Relaxed structures from a DFT study of a free-standing 0.83 nm diameter [100] nanowire of ZrSi2 (Cmcm); 12 atoms per repeat

They can include metastable forms, forms that only their symmetry keeps from distorting, and reference structures, such as a clean host or a free molecule. Many lattices were held, and may come from another functional.

A wire (8 Si and 4 Zr atoms), relaxed in PBEsol:
12
Lattice="3.689 0 0 0 19.5 0 0 -9.75 16.8875" pbc="T F F"
Zr 0 1.501 6.243
Si 1.844 3.317 6.495
Zr 0 5.176 6.473
Si 1.844 7.117 6.838
Si 1.844 1.345 8.031
Si 1.844 9.051 8.127
Si 1.844 5.173 8.528
Zr 0 3.152 8.917
Zr 0 7.192 8.975
Si 1.844 3.686 10.873
Si 1.844 6.658 10.871
Si 0 5.131 10.954

A wire (8 Si and 4 Zr atoms), relaxed in r2SCAN:
12
Lattice="3.689 0 0 0 19.5 0 0 -9.75 16.8875" pbc="T F F"
Si 1.845 3.104 5.398
Zr 0 4.927 6.247
Zr 0 1.583 6.328
Si 1.844 7.021 6.695
Si 1.845 2.58 7.834
Si 1.844 8.904 8.05
Si 1.845 5.139 8.154
Zr 0 7.123 8.891
Zr 0 3.668 9.446
Si 1.844 5.723 10.467
Si 1.844 3.588 11.665
Si 0 5.14 12.15
